Calculated properties

We ran harmonic transition-state theory on optB88-vdW//rev-vdW-DF2 on the reaction CHCHC* → CHC* + CH* on Hf/N-terminated HfN(100) (remark: the same calculation in rev-vdW-DF2 missed its lab check on barriers; the program warned about an electronic state) and found that its log10(k$_{f}$/s⁻¹) at 200 °C is -5.3, its log10(k$_{f}$/s⁻¹) at 300 °C is -2.0, its log10(k$_{f}$/s⁻¹) at 400 °C is 0.3 and its log10 of the backward rate constant in site⁻¹ s⁻¹ at 300 °C and unit coverages is 4.2.

When the reaction SiBr3I* → SiBr2I* + Br* on Si-terminated hexagonal MoSi2(10-11) is calculated with harmonic transition-state theory on optB88-vdW//rev-vdW-DF2 (remark: the same calculation in rev-vdW-DF2 missed its lab check on barriers; the surface itself rearranges), the log10(k$_{f}$/s⁻¹) at 200 °C is 7.7, the log10(k$_{f}$/s⁻¹) at 300 °C is 8.6, the log10(k$_{f}$/s⁻¹) at 400 °C is 9.3, the log10 of the backward rate constant in site⁻¹ s⁻¹ at 300 °C and unit coverages is -2.1 and the log10 of the reactive sticking probability at 300 °C is -2.7.

When MoO$_{2}$Br$_{2}$(ads) → MoOBr$_{2}$(ads) + O(ads) on Mo(110) at a NH precoverage of 10.7 nm⁻² (slab area 1.12 × 10⁻¹⁴ cm² per cell) is calculated with harmonic transition-state theory on rev-vdW-DF2 (remark: this method missed its lab check on clean surfaces' barriers; the layer rearranges into a higher form than its reference, and a lower one may exist; no saddle, and the path may rise further; may be too fast, as any rise to the separated fragments isn't counted), the log10(k$_{f}$/s⁻¹) at 200 °C is 6.7, the log10(k$_{f}$/s⁻¹) at 300 °C is 7.7, the log10(k$_{f}$/s⁻¹) at 400 °C is 8.4 and the log10(reaction probability per collision from the gas) at 300 °C, site blocking by the layer ignored is 0.0.

When the reaction CH3CHNHCH3* → CH3CNHCH3* + H* on Rh(111) is calculated with harmonic transition-state theory on r2SCAN+rVV10//rev-vdW-DF2 (remark: the same calculation in rev-vdW-DF2 missed its lab check on barriers; the slab's lower magnetic state isn't used), the log10(k$_{f}$/s⁻¹) at 200 °C is 9.4, the log10(k$_{f}$/s⁻¹) at 300 °C is 10.0, the log10(k$_{f}$/s⁻¹) at 400 °C is 10.4 and the log10 of the backward rate constant in site⁻¹ s⁻¹ at 300 °C and unit coverages is 6.6.

We ran harmonic transition-state theory on r2SCAN+rVV10//rev-vdW-DF2 on the reaction dmap* + N2H4* → Hdmap* + NH2NH* on Cu(111) (Hdmap: 1-dimethylamino-2-propanol, dmap: 1-dimethylamino-2-propoxide) (remark: the same calculation in rev-vdW-DF2 missed its lab check on barriers) and found that its log10 of the forward rate constant in s⁻¹ at 200 °C, per site at unit coverages is 5.0, its log10 of the forward rate constant in s⁻¹ at 300 °C, per site at unit coverages is 6.3, its log10 of the forward rate constant in s⁻¹ at 400 °C, per site at unit coverages is 7.2 and its log10 of the backward rate constant in site⁻¹ s⁻¹ at 300 °C and unit coverages is 10.3.

When loss of one H atom from adsorbed CH$_{3}$CCH to the surface, forming CH$_{3}$CC* and H*, on Si-terminated TaSi$_{2}$(10$\bar{1}$2) is calculated with harmonic transition-state theory on RPBE//rev-vdW-DF2 (remark: the surface itself rearranges), the log10(k$_{f}$/s⁻¹) at 200 °C is 2.8, the log10(k$_{f}$/s⁻¹) at 300 °C is 4.7, the log10(k$_{f}$/s⁻¹) at 400 °C is 6.0, the log10 of the backward rate constant in site⁻¹ s⁻¹ at 300 °C and unit coverages is 4.7 and the log10 of the reactive sticking probability at 300 °C is -0.1.

We ran harmonic transition-state theory on rev-vdW-DF2 on the reaction H2* → 2 H* on Al-terminated γ-TiAl(110) (remark: this method missed its lab check on barriers; a lower path, on which other bonds change too, may exist) and found that its log10(k$_{f}$/s⁻¹) at 200 °C is 1.4, its log10(k$_{f}$/s⁻¹) at 300 °C is 2.8, its log10(k$_{f}$/s⁻¹) at 400 °C is 3.8, its log10 of the backward rate constant in site⁻¹ s⁻¹ at 300 °C and unit coverages is -3.4 and its log10 of the reactive sticking probability at 300 °C is -8.8.

When the elementary step AlBrCl* → AlBr* + Cl* at the Al/Sc-terminated (111) surface of Al$_{3}$Sc is calculated with harmonic transition-state theory on RPBE//rev-vdW-DF2, the log10(k$_{f}$/s⁻¹) at 200 °C is 10.9, the log10(k$_{f}$/s⁻¹) at 300 °C is 11.2, the log10(k$_{f}$/s⁻¹) at 400 °C is 11.4 and the log10 of the backward rate constant in site⁻¹ s⁻¹ at 300 °C and unit coverages is 10.5.